Calculated properties

Task: estimate the r2SCAN+rVV10 on rescaled r2SCAN geometries result for P bound to the Ti vacancy in orthorhombic TiSi2 (space group Cmcm, orthorhombic) (P coordinated by 8 Si) (remark: not checked against measurements; the lowest interstitial has a host atom off its site, which may take a high barrier to reach; in the undisturbed crystal it would dissolve less, bind to vacancies more strongly and perhaps move faster).
Answer: binding energy of interstitial P to the vacancy (positive if they attract, without zero-point energy) 2.87 eV and binding energy of interstitial P to the vacancy (positive if they attract, with zero-point energy from r2SCAN) 2.88 eV